Compound & Space group & System & Theory & Remark & Result \\
\hline
SnF4(001) & - & reaction Sn* + 4 F* + 2 NMe3(g) → Sn vacancy + SnF4(NMe3)2(g) at a top Sn atom (originally bonded to 6 F), surface area of 1.65 nm² per cell & r²SCAN+rVV10 & not checked against measurements & overall reaction energy per atom removed 1.49 eV \\
short-circuited W(110)/Hf0.5Zr0.5O2(001)/W(110) capacitor with a polar Pca2_1 film & - & 8 cation planes thick, ordered alloy, bcc W strained to fit the film, single domain, polarization counted from cubic fluorite, with Sn in place of all the outermost cations at its top interface, polarized away from the top interface & r²SCAN+rVV10 & not checked against measurements; an interface reacted & out-of-plane zero-field polarization of the structure in the film's middle (counted from cubic fluorite) 51.2 μC/cm²; electric displacement field in the film's middle 50.7 μC/cm²; out-of-plane strain in the film's middle (relative to the bulk at the same in-plane lattice) -0.1 % \\
an As vacancy with added 2 H near the interface of Al2O3 on cation-terminated In0.5Ga0.5As(001) & - & 2.0 Å into the In0.5Ga0.5As from interface 1, the upper cation-terminated (001) face of In0.5Ga0.5As against Al2O3 & HISS & one site in one model; includes a wider rearrangement of the stack; the same calculation in HSE06 missed its lab check & transition level above valence band of In0.5Ga0.5As (+1/-1) 0.81 eV \\
anatase TiO2 co-doped with 1 In substituting for Ti and 1 interstitial Li per 16 formula units & - & lowest-energy config. found, stress = 0, s.g. Pmm2, ideal-anatase axes a ≤ b & DFT (LDA) & not checked against measurements; functionals give different space groups; includes local shifts around the defects & mean polar displacement of Ti along a 0.000 Å; mean polar displacement of Ti along b 0.000 Å; mean polar displacement of Ti along c 0.002 Å \\
initially bare NbN(100) after substitution of 7.7 N/nm² by O & - & removal of one surface atom as Nb(g), surface area of 0.78 nm² per cell & RPBE//r²SCAN+rVV10 & not checked against measurements; a rebuilt layer, which a real surface needn't reach; an upper bound & removal energy (at the easiest site found, with any ligands taken from the surface) 7.28 eV \\
amorphous In-Zn oxide (In:Zn = 2:1) & - & In atom (bonded to 6 O; to 5 O without the defect; 2.61 Å from the defect) at interstitial H (charge +1; as a hydroxyl; nearest metals In at 2.6 Å, In at 2.7 Å, In at 3.0 Å, In at 3.1 Å and In at 3.1 Å) & LAK on r²SCAN geometries & such values missed their lab check, which had only other elements; a learned potential made the glass; includes a lasting rearrangement of the glass & quadrupole coupling C_Q of ¹¹⁵In 256 MHz \\
amorphous In-Ga oxide (In:Ga = 1:2) & - & Ga atom (neighbours O at 1.86, 1.87 and 1.89 Å; H at 1.52 Å; nearest metal Ga at 3.03 Å; 1.52 Å from the defect) at an O vacancy holding one H (charge -1; as H on metal; the missing O was bonded to 3 Ga; nearest metals Ga at 2.0 Å, Ga at 2.0 Å, Ga at 2.6 Å, In at 3.2 Å and Ga at 3.3 Å) & LAK ΔSCF on r²SCAN geometries & not checked against measurements; a learned potential made the glass; metals trap two of the electrons, and in HSE06 such forms are almost never as stable as charge +1; without the cell's charged background, about 0.2 eV higher per unit of positive charge & core-level Ga 2p binding-energy shift (relative to its element's mean in the defect-free film) -0.51 eV \\
non-crystalline In–Ga–Zn oxide with [In]:[Ga]:[Zn] = 1:1:2 & - & In atom (bonded to 6 O; 2.34 Å from the defect) at an O vacancy (charge +2; the missing O was bonded to 2 In and 2 Zn; nearest metals Zn at 1.8 Å, In at 2.3 Å, In at 2.3 Å, Zn at 2.8 Å and Ga at 3.3 Å) & HSE06 on r²SCAN geometries & such values missed their lab check, which had only other elements; a learned potential made the glass & quadrupole coupling C_Q of ¹¹⁵In -260 MHz \\
Si3Ge in the P-4m2 structure with 0.521% substitution of Si by As (1.9×10²⁰ cm⁻³) & - & ordered alloy, neutral dopant supercell, mm2 site bonded to 2 Si and 2 Ge, cell not relaxed after doping (undoped r2SCAN lattice), no spin-orbit & DFT (r2SCAN) & the same calculation in HSE06 missed its lab check; another form is close in energy, and other methods may prefer it & optical effective mass along c (undoped host with as many electrons in rigid bands) 0.311 m_e; optical effective mass perpendicular to c (undoped host with as many electrons in rigid bands) 0.581 m_e \\
HfO2 & P42/nmc & cleavage on the (100) plane, tetragonal structure & DFT (r2SCAN) & this method missed its lab check; may depend on the slab's thickness; leaves out plastic flow and lattice trapping & Griffith mode-I fracture toughness (lowest over the crack front's directions) 0.74 MPa m^0.5; Griffith mode-I fracture toughness (highest over the crack front's directions) 1.02 MPa m^0.5 \\
gas-phase ion-pair formation e⁻ + P(NH2)(OtBu)2 → P(OtBu)2⁺ + NH2⁻ + e⁻ & - & - & r²SCAN-D4//ωB97X-D3(BJ) & not checked against measurements & thermochemical threshold energy at 0 K 8.68 eV \\
the gas-phase dissociative ionization e⁻ + MgCp(tBu) → MgCp + tBu⁺ + 2 e⁻ & - & - & B2GP-PLYP-D3(BJ)//ωB97X-D3(BJ) & not checked against measurements & thermochemical threshold energy at 0 K 8.79 eV \\
monoclinic zirconium(IV) oxide & - & (N_O + Mg_Zr) complex, charge-state-specific ground-state geometry & DFT (r2SCAN) & not checked against measurements & relaxation volume (charge 0) 1.7 Å³ \\
Ir (iridium) & Fm-3m, no. 225 & (111) cleavage with Ge replacing Ir atoms at the fracture plane, Ge areal density 3.91 nm⁻², i.e. 1 per 4 in-plane primitive cells, uncharged cell, interlayer spacing 2.22 Å at the cut & DFT (r2SCAN) & - & traction (at a rigid opening of 0.25 Å) 32.2 GPa; traction (at a rigid opening of 0.45 Å) 36.6 GPa; traction (at a rigid opening of 0.65 Å) 33.3 GPa; traction (at a rigid opening of 0.9 Å) 26.1 GPa; traction (at a rigid opening of 1.4 Å) 13.4 GPa; traction (at a rigid opening of 2.2 Å) 3.91 GPa \\
cubic diindium trioxide & - & (O_i + Zr_In) complex, charge-state-specific ground-state geometry & DD-r²SCAN & the pair may not be bound; the supercell may bias an open shell's anisotropy; not checked against measurements & lowest principal value of the elastic dipole (positive if it expands the crystal) (charge +2, Fermi level at the valence band top) 9.3 eV; middle principal value of the elastic dipole (positive if it expands the crystal) (charge +2, Fermi level at the valence band top) 10.4 eV; highest principal value of the elastic dipole (positive if it expands the crystal) (charge +2, Fermi level at the valence band top) 15.7 eV \\
α-cristobalite SiO2(101) at a hydroxyl coverage of 4.9 nm⁻² (one OH per silanol Si) & - & reaction Ga-O-H* + GaMe3 → Ga-O-GaMe2* + CH4 (next cycle's ligand exchange; following O-H* + GaMe3 → O-GaMe2* + CH4 and then O-GaMe2* + H2O → O-GaMe(OH)* + CH4 and then O-GaMe(OH)* + H2O → O-Ga(OH)2* + CH4; the grafted Ga is bonded to one O and one OH of the surface), in-plane supercell area of 1.63 nm² & transition-state theory on HSE06-D3(BJ)//r²SCAN+rVV10 & r2SCAN+rVV10 missed its lab check on barriers; a higher saddle may lie on the way; a lower path may exist; the starting surface has a lower form & log10 of the rate of crossing the barrier in s⁻¹ (from the gas at 1 Torr, per free site, 100 °C) -0.9; log10 of the rate of crossing the barrier in s⁻¹ (from the gas at 1 Torr, per free site, 200 °C) -0.5; log10 of the rate of crossing the barrier in s⁻¹ (from the gas at 1 Torr, per free site, 300 °C) -0.2; log10 of the rate of crossing the barrier in s⁻¹ (from the gas at 1 Torr, per free site, 400 °C) 0.0; log10 of the rate constant of crossing the barrier in s⁻¹ (from the adsorbed state, 100 °C) 0.2; log10 of the rate constant of crossing the barrier in s⁻¹ (from the adsorbed state, 200 °C) 3.1 \\
GaSb (gallium(III) antimonide) & F-43m, no. 216 & biaxial tension, ε_xx = ε_yy, σ_zz = 0, z ⊥ (110) & RPBE & - & mean in-plane true stress (at 12% biaxial strain) 6.33 GPa; mean in-plane true stress (at 14% biaxial strain) 6.62 GPa; mean in-plane true stress (at 16% biaxial strain) 6.69 GPa; mean in-plane true stress (at 17% biaxial strain) 6.66 GPa; mean in-plane true stress (at 18% biaxial strain) 6.42 GPa \\
aq. reaction producing H2O + GeHF(SiH3)2 from HF + GeH(OH)(SiH3)2 & - & solutes in molecular (undissociated) form, 1 M in pure water, implicit solvation only & r²SCAN-D4/SMD//B3LYP-D4 & checked against only a few measurements; the continuum hydrates HF too weakly & Gibbs energy of reaction at 25 °C -31.7 kJ/mol \\
the aqueous cleavage of the B-O bond of B(OH)2-OSi(OH)3 (a cluster model of borosilicate glass) by acid hydrolysis with H3O⁺ & - & 4 further explicit waters, etchant at 1 mol/L, an alternative to the lowest path found, associative path & ωB97M-V/C-PCM//B3LYP-D4 & this method missed its lab check; probably too high, as the hydronium must stay beside the bond & Gibbs energy barrier at 25 °C (largest rise from the reactants or any minimum reached first) 77.1 kJ/mol \\
amorphous In-Ga-Zn oxide (In:Ga:Zn = 3:2:1) & - & O atom (bonded to 3 In and 1 Ga; 3.08 Å from the defect) at an O vacancy with one H 2.3 Å away (charge -1; as H on metal; the missing O was bonded to 2 In and 2 Ga; the metals nearest to the vacant site are In at 1.8 Å, Ga at 2.2 Å, In at 2.4 Å, Ga at 2.4 Å and In at 2.8 Å) & HSE06 on r²SCAN geometries & such values missed their lab check; a learned potential made the glass; metals trap two of the electrons, and in HSE06 such forms are almost never as stable as charge +1 & quadrupole coupling C_Q of ¹⁷O 2.22 MHz \\
amorphous indium zinc oxide with an atomic In:Zn ratio of 5:1 & - & In atom (bonded to 5 O at 2.04 to 2.31 Å), undefected host, quenched structure no. 7 & DFT (r2SCAN) & such values missed their lab check, which had only other elements; a learned potential made the glass & quadrupole coupling C_Q of ¹¹⁵In -266 MHz; field-gradient asymmetry η 0.62 \\
La-doped polar orthorhombic ZrO2 (Pca2₁) with La on 6.25% of cation sites and charge-compensating vacancies on 1.56% of O sites & - & (111) layer under equibiaxial strain of +1%, one Zr30La2O63 special quasi-random cell, domain-wall-free switching through Pbcm with oxygen displaced across the cation layers & r²SCAN+rVV10 & - & mean travel of the anions relative to the cations 0.734 Å; effective charge of an anion over its travel -2.02 e \\
an O vacancy with added H near the interface of amorphous HfO2 on amorphous InGaZnO4 & - & 1.9 Å into the amorphous HfO2 from interface 1 & HISS & one site in one model; includes a wider rearrangement of the stack; a lower structure may be missing; the passivant doesn't stay bonded at the defect; not checked against measurements & passivation reaction energy (negative if exothermic) exchanging atoms with H2 molecules (Fermi level at mid-gap of amorphous InGaZnO4) -2.61 eV \\
non-crystalline In–Ga–Zn oxide with [In]:[Ga]:[Zn] = 3:1:1 & - & O atom (bonded to 3 In and 1 Ga at 2.00 to 2.31 Å), undefected host, quenched structure no. 7 & HSE06 on r²SCAN geometries & such values missed their lab check; a learned potential made the glass & quadrupole coupling C_Q of ¹⁷O -2.05 MHz \\